Computed values

formula  space group  system  functional  remark  result  experiment
Pb3Cd2S5  R-3m  -  r2SCAN  -  a-axis length 4.072 angstrom; c 50.02 angstrom; volumetric mass density 6.982 g/cm³; mean NN distance 2.844 angstrom  -
Ba3GeN  Pm-3m  on the lattice of Ba3SnN  r2SCAN  -  mean NN distance 2.997 angstrom; mean bond length between the Ge site and its 12 nearest neighbours 3.914 angstrom  -
CuInSiGeO6  R3, rhombohedral  -  SevenNet-0 (machine-learned potential)  -  θD from the mean sound velocity 552.6 K  -
Nb5Cr  Cmmm  at 20 GPa  r2SCAN+rVV10  -  volume per atom 15.3 A^3/atom  -
Pt7Cu  Fm-3m, cubic  -  BEEF-vdW  -  DOS within ~0.2 eV of EF 1.365 states/eV per atom  -
ordered Hf0.5Ti0.5B2  P6/mmm, hexagonal  2 + 2 superlattice  PBEsol  doubtful: the average over energy may be far from the value at the Fermi level itself, and can even change the other way  DOS within ~0.4 eV of EF 0.117 states/eV per atom  -
Na2HgSnSe4  I-4, tetragonal  -  N12  -  harmonic average of the effective mass of holes over crystal directions 0.495 m₀  -
Ge3SSe2  C2/m, monoclinic  -  HISS+SOC  -  theoretical band-gap energy 0.31 eV  -
InGa3NAs3  Pm, monoclinic  +3% biaxial strain in the (010) plane  AM05  -  DOS within ~0.2 eV of EF 0.082 states/eV per atom  -
MgYCuZn  F-43m  -  HISS  -  volume per atom 19.3 A^3/atom  -
MnZnSe2  P-4m2, tetragonal  -  HSE06  -  theoretical band-gap energy 2.61 eV  -
V3Zn  P4/mmm, tetragonal  -  AM05  -  volume per atom 13.1 A^3/atom  -
boron nitride  P6_3/mmc, hexagonal  started as NiAs type  LDA  -  E_f 0.17 eV per atom  BN (hexagonal, P63/mmc): formation enthalpy = -60.2 kcal/mol (298 K, fluorine combustion calorimetry)
AgYZn4  P6/mmm, hexagonal  -  MACE-MPA-0 (machine-learned potential)  -  modulus of rigidity (Hill average) 30.76 GPa; Young's modulus (Voigt–Reuss–Hill average) 79.88 GPa; single-crystal elastic constant C11 134.2 GPa; single-crystal elastic constant C12 48.56 GPa; single-crystal elastic constant C13 41.05 GPa; single-crystal elastic constant C33 83.10 GPa  -
Ca4N2ClI  R-3m  -  mBEEF  -  volume per atom 21.5 A^3/atom  -
LaCo2B2  I4/mmm, tetragonal  -  MACE-MPA-0 (machine-learned potential)  -  lowest q = 0 optical phonon frequency ν_opt (minus sign if imaginary) 115.6 cm-1  -
ordered AgBSe0.5Te1.5  C2, monoclinic  +3% biaxial strain in the (001) plane, other dimensions held  PBEsol  -  theoretical band-gap energy 0.98 eV  -
CsSbN  C2/m  -  HSE06  doubtful: it relaxed to a cell whose proportions differ from the given one's by over 8%  theoretical band-gap energy 0.00 eV  -
CaEuPdPtGe6  Amm2  -  PET-OMat-S (machine-learned potential)  -  S-wave velocity of the polycrystalline material 1.736 km s⁻¹; θD from the mean sound velocity 212.7 K  -
CuGaSTe  P-3m1  -  HSE06+D3(BJ)  -  volume per atom 21.3 A^3/atom  -
Zr3NbPd8  C2/m, monoclinic  -  r2SCAN  -  E_f -0.70 eV per atom  -
ordered YCo2Al0.5Ga1.5  Amm2, orthorhombic  -  r2SCAN  -  E_f -0.36 eV per atom  -
TiAuZnSi  Pmmm, orthorhombic  -  RPA@r2SCAN  -  E_f -0.31 eV per atom  -
HfZrNi4Cu6  Immm  -  PBEsol  -  polycrystalline P-wave velocity 5.439 km s⁻¹; S-wave velocity of the polycrystalline material 2.853 km s⁻¹; θD from the mean sound velocity 405.6 K  -